Q: What does DFT-r2SCAN give for Lu4TeS5 (space group Pm, no. 6)?
A: The effective mass of electrons is 0.65 m_0.

Q: What does DFT-PBEsol give for BaLaNO (space group R3m, no. 160)?
A: The effective mass of electrons is 0.76 m_0.

Task: estimate the DFT-PBEsol result for MgZnGa4O8 (space group R3m).
Answer: effective mass of electrons 0.24 m_0

Task: estimate the DFT-PBEsol result for SnGe3Si2N8 (space group R-3m, no. 166).
Answer: effective mass of electrons 0.33 m_0